Simulation summary

| Crystal | Case | Method | Remark | Mean H-O bond length (added H bonded to 1 O) [Å] |
|---|---|---|---|---|
| TiO2(101) (anatase, initially bare) after HCl adsorption to a surface coverage of 7.8 per square nanometer | surface unit cell of 1.16 nm² | r2SCAN+rVV10 | a rebuilt layer, which a real surface needn't reach | 0.978 |